DFT results

When SbHCl<sub>2</sub> [#11] is calculated with r2SCAN+D4, the crystallographic density D<sub>x</sub> is 3.13 g/cm³ and the E<sub>hull</sub> (compound itself excluded from the hull) is 97 meV/atom.

When Sc<sub>4</sub>Hf<sub>3</sub>Os<sub>5</sub> [#156] is calculated with r²SCAN, the crystallographic density D<sub>x</sub> is 13.11 g/cm³, the E<sub>hull</sub> (compound itself excluded from the hull) is 62 meV/atom, the crystal binding energy relative to isolated atoms is 6.87 eV/atom and the density of states at the Fermi energy is 0.34 per eV per atom.

We ran r²SCAN on η-TiNi<sub>3</sub> [#194] and found that its crystallographic density D<sub>x</sub> is 8.17 g/cm³, its crystal binding energy relative to isolated atoms is 5.13 eV/atom and its density of states at the Fermi energy is 0.17 per eV per atom.

When half-Heusler CaAuBi is calculated with r²SCAN, the crystallographic density D<sub>x</sub> is 8.99 g/cm³, the E<sub>hull</sub> (compound itself excluded from the hull) is -118 meV/atom, the crystal binding energy relative to isolated atoms is 3.41 eV/atom and the density of states at the Fermi energy is 0.094 per eV per atom.

We ran GGA-PBE on sulvanite-type Cu<sub>3</sub>NbTe<sub>4</sub> [#215] and found that its crystallographic density D<sub>x</sub> is 6.09 g/cm³, its E<sub>hull</sub> (compound itself excluded from the hull) is -86 meV/atom and its crystal binding energy relative to isolated atoms is 3.69 eV/atom.

When BaPb<sub>2</sub>O<sub>3</sub> [#8] is calculated with r2SCAN+rVV10, the crystallographic density D<sub>x</sub> is 8.60 g/cm³ and the crystal binding energy relative to isolated atoms is 4.54 eV/atom.

We ran r2SCAN+rVV10 on Rb<sub>5</sub>(ClO<sub>4</sub>)Cl<sub>4</sub> [#12] and found that its crystallographic density D<sub>x</sub> is 3.30 g/cm³, its E<sub>hull</sub> (compound itself excluded from the hull) is 36 meV/atom and its crystal binding energy relative to isolated atoms is 3.19 eV/atom.

We ran r²SCAN on witherite (BaCO3) [Pnma] and found that its crystallographic density D<sub>x</sub> is 4.29 g/cm³, its E<sub>hull</sub> (compound itself excluded from the hull) is -391 meV/atom and its crystal binding energy relative to isolated atoms is 6.09 eV/atom. Measurements on it find a density of 4.28 g/cm³ (γ (orthorhombic)).